At the r2SCAN level, Cd2 Mg1 O5 Zn2 (I4̄m2) ((001) biaxial strain, ε = +0.8%) shows a unit-cell parameter a of 3.371 angstrom, a lattice constant c of 23.88 angstrom, a theoretical density of 5.626 g/cc, an avg. NN distance rNN of 2.028 angstrom, a shortest Cd–X distance (X in the first shell) of 2.197 angstrom and a longest Cd–X distance (X = first-shell neighbor) of 2.200 angstrom.
According to PET-OMat-S (machine-learned potential), Al1 Mo4 (I4/m) has an elastic stiffness coefficient c44 of 109.8 GPa, a polycrystalline Poisson's ratio ν (Hill average) of 0.309, a vL (polycrystal) of 6.248 km/s, a transverse wave speed cT in a polycrystalline solid of 3.285 km/s and a θD from elastic constants of 438.0 K.
According to AM05, Al2 Cd3 P4 (C2/c) (at the lattice parameters of Ca₃Al₂P₄) has a calculated smallest direct gap of 0.749 eV.
According to HSE06, Bi2 Pb1 S4 (R3̄m) ((0001) biaxial strain, ε = -2%) has a calculated E_gap of 1.41 eV.